Computed values

As2S3 (Cm)
functional: vdW-DF-cx
theoretical density: 3.64 g cm⁻³
E_compound − E_competing phases: 35 meV/atom
measured: As2S3 (orpiment, P21/c): density = 3.49 g/cm³ (specific gravity)